With r2SCAN+rVV10, we obtain for Mg₂Sb₂Zn in P3m1 a calculated band gap E_g of 0.16 eV.
With DFT (PBEsol), we obtain for PaO(IO4) in Pna21 (remark: without LO-TO splitting) a highest-frequency Γ mode without LO–TO splitting of 761 1/cm.
Calculations on BrCl₄Hf in P1̄ with optB86b-vdW yield a D_calc of 3.80 g/cm^3.
With r2SCAN meta-GGA, we obtain for BaTaVO6 in Pc a D_calc of 6.52 g/cm^3, an energy relative to the most stable decomposition products of 51 meV/atom and an E_coh of 6.55 eV per atom.
With r2SCAN+D4, we obtain for molybdenite (MoS₂) in P6₃/mmc a calculated E_P at the smallest direct gap of 2.76 eV and a calculated offset of the absorption edge above E_g of 0.68 eV.
Calculations on O₄OsRh in Cmmm with r2SCAN meta-GGA yield a magnetic moment per atom of 0.00 μ_B/atom.
With r2SCAN+rVV10, we obtain for Be in P63/mmc an E_f of 0.03 eV per atom.
With r2SCAN meta-GGA, we obtain for scheelite-type AsLaO₄ a highest Γ-point phonon frequency without LO–TO splitting of 829 1/cm, a position of the strongest Raman peak between 120 and 400 cm⁻¹ of 335 1/cm, a Raman scattering efficiency of the strongest peak in the 120–400 cm⁻¹ range of 81.7 10⁻⁹ per cm and steradian, a total Raman scattering efficiency in the 120–400 cm⁻¹ range (excluding LO modes) of 213.1 10⁻⁹ per cm and steradian and a peak area of the strongest Raman mode in the 120–400 cm⁻¹ region normalized to the area of the entire spectrum of 13 %.